Calculations on a neutral O vacancy (3-fold site) in LaYO3 (P3m1) (30-atom cell, from the pure elements) with PBE (remark: doubtful: it includes the strain energy of another functional's geometry) yield a defect formation energy of 6.48 eV.

Calculations on substitutional Ga on the Si site (Ga_Si) (site 2 of 4) in Si₆C₅Ge (Pmm2, #25) (Ga doping level: 8.33%) with r²SCAN yield an electronic density of states near the Fermi level (within about 0.4 eV) of 0.030 states/eV per atom.

With LDA, we obtain for substitutional N on the C site (N_C) (site 4 of 4) in NbSi₃C₄ (P3m1, #156) (N doping level: 6.25%) an electronic density of states near the Fermi level (within about 0.4 eV) of 0.275 states/eV per atom.

Calculations on the (110) facet of ordered Mg₀.₅Cd₀.₂₅Zn₀.₂₅O (P4mm, #99) (8.9-Å-thick slab) with PBE yield an ionisation energy of 4.89 eV.

With GFN1-xTB (tight binding), we obtain for ordered Al₀.₇₅Ga₀.₂₅P₀.₅As₀.₅ (Pm, #6) a V/N of 21.8 Å³/atom.

Calculations on substitutional Nb on the Ta site (Nb_Ta) in Ta₂VC₃ (I4/mmm, #139) (Nb doping level: 10%) with PBE (remark: doubtful: the cells may differ in a second way, such as a distortion that only some of them made, so their differences needn't come from the stated change) yield an electronic density of states near the Fermi level (within about 0.4 eV) of 0.411 states/eV per atom.

Calculations on Al₆As₃SbP₂ (Cm, #8) with PET-OMAD-S (machine-learned potential) yield a V/N of 22.9 Å³/atom.

Calculations on Ruddlesden-Popper Ba2PbO4 (I4/mmm) with SevenNet-l3i5 (machine-learned potential) yield a ΔEf of -1.98 eV atom⁻¹.

Calculations on the (11-20) surface of InGaSbAs (R3m) (8.8 Å film) with MACE-MPA-0 (machine-learned potential) yield a surface energy γ of 0.32 J m⁻².

With PBE, we obtain for substitutional C on the P site (C_P) in B₃P₂N (Cmc2₁, #36) (1/16 substitution) a calculated largest gap near EF of 1.640 eV and a calculated energy separation between the highest filled and lowest empty states of 0.000 eV.

With PBE+D3(BJ), we obtain for Ga4Te2SeS (Pm) an a of 6.692 angstrom, a lattice constant b of 3.902 angstrom, a lattice parameter c of 8.490 angstrom, a calculated density of 5.060 g cm⁻³, a ⟨dNN⟩ of 2.474 angstrom and an angle between the a and c axes of the conventional cell of 107.3 degrees.

When PbS (Fm-3m) is measured, the electron affinity is 4.6 eV (300 K). With LDA, we obtain for the (001) surface of rock-salt PbS (Fm-3m) (17.5 Å film) an E_vac − E_CBM of 3.78 eV.

Calculations on the (010) facet of α-lead fluoride (3.9-Å-thick slab) with HSE06@PBE yield an E_vac − E_CBM of 1.88 eV.

Calculations on substitutional Br on the Se site (Br_Se) in ordered In₀.₅Ga₀.₅Se₀.₅Te₀.₅ (R3m, #160) (Br doping level: 25%) with PBE+D3(BJ) (remark: doubtful) yield a lattice parameter c of 24.70 angstrom.

With PBEsol, we obtain for substitutional Nb on the Ti site (Nb_Ti) in ordered Hf₀.₅Ti₀.₅O₂ (I-4m2, #119) (1/5 substitution) a ΔE_sub of 1.33 eV.

Calculations on RhAg₃ (Cmmm, #65) with PBEsol yield a ΔEf of 0.18 eV atom⁻¹.